Simulation summary

Crystal	Symmetry	Case	Functional	Remark	Result
Hf4TiN4	I4/m	(001) surface, 4.5 Å film	TM	-	WF 2.89 eV
RbMgCl3	P63/mmc	-	DFT (r2SCAN)	-	cell length a 7.104 Å; cell length c 11.86 Å
Hf2TiSi2	P4/mbm	point defect V_Ti^0, 30-atom supercell, referenced to the pure elements	DFT (r2SCAN)	-	defect formation enthalpy ΔH_f 3.21 eV
CuBS2	I-42d	point defect Te_B, on 1 of 8 sublattice sites	vdW-DF3-opt1	doubtful: it includes the strain energy of another functional's geometry	substitution energy E_sub 3.92 eV